Simulation summary

clean Si(001)-(2×1) surface, band of the Si-H stretch of SiH3 bonded to C (the lower in wavenumber of 2 such; 2 modes per cell) at the reacting site after the step SiH4(g) → SiH3* + H* (at the two atoms of one dimer (bare Si and bare C)), computational cell 2.4 nm² in area / r2SCAN+rVV10 (remark: the structure has an imaginary mode, so may not be a minimum; the product may have lower forms) / mean length of the stretching bonds 1.489 Å / Cartesian force constant between the bond's two atoms (along the bond) 15.9 eV/Å²
α-cristobalite SiO2(101) with 4.9 single silanols per nm², band of the O-H stretch of weakly hydrogen-bonded OH bonded to Si (the higher in wavenumber of 2 such; one mode per cell) at the reacting site after the step Hf-O-H* + HfCl4 → Hf-O-HfCl3* + HCl (earlier: HfCl4 binds at O-H and loses Cl as HCl, then H2O replaces the grafted group's Cl with OH, releasing HCl (three times)), 1.6 nm² cell / r2SCAN+rVV10 (remark: the product may have lower forms) / mean length of the stretching bonds 0.968 Å / Cartesian force constant between the bond's two atoms (along the bond) 46.7 eV/Å² / hydrogen-bond length from H to Cl 2.43 Å